## sapphire (Al$_2$O$_3$), interstitial tantalum atom (Ta$_{i}$), charge -1, spin 1, about C1 symmetry, nucleus: Ta with 5 O at 2.14 to 2.23 Å and 2 Al at 2.34 Å, part of the defect and with the most spin
HSE06 results
remark: transition-metal guests' couplings missed their lab check; this charge is never the stable one; the ground state is unsure; much of the isotropic part may be the PAW potential's error; the PAW potential made test molecules' isotropic parts too large; the orbital term is left out, and may be large; the isotropic part lacks core polarization; in a test radical the isotropic part was over 25% off the all-electron value
principal ¹⁸¹Ta hyperfine value (smallest in size): -180 MHz
principal ¹⁸¹Ta hyperfine value (middle in size): -185 MHz
principal ¹⁸¹Ta hyperfine value (largest in size): -207 MHz